{"compound": "Pd3Au3Sn2", "space_group": "R3m", "method": "PBE", "average volume per atom [Å^3/atom]": 18.1}
{"compound": "MoNb4C2N3", "space_group": "R-3m", "system": "at 5 GPa", "method": "r2SCAN", "computed E_gap [eV]": 0.00}
{"compound": "MoSeTe", "space_group": "P63mc", "method": "rev-vdW-DF2", "electron band mass [m₀]": 0.53}
{"compound": "hcp Ta", "space_group": "P63/mmc", "method": "SevenNet-l3i5 (machine-learned potential)", "remark": "without LO-TO splitting", "highest optical phonon frequency at Γ [cm⁻¹]": 115}
{"compound": "In2SbAs", "space_group": "P-4m2", "method": "WC", "lowest Γ-point phonon frequency excluding acoustic modes (imaginary reported as negative) [cm⁻¹]": 33.55}
{"compound": "Cd5S4Se", "space_group": "R3m", "system": "under biaxial strain of -0.8% in the (10-10) plane", "method": "PBEsol", "average volume per atom [Å^3/atom]": 25.3}
{"compound": "Fe4CoNi3", "space_group": "P4mm", "system": "under biaxial strain of +1.2% in the (100) plane", "method": "PET-OMat-S (machine-learned potential)", "energy relative to the unstrained structure [meV per atom]": 3.567, "average of the two in-plane principal stresses (tension taken as positive) [GPa]": 4.209}
{"compound": "YTaO4", "space_group": "P21", "method": "PBE", "electron band mass [m₀]": 1.50}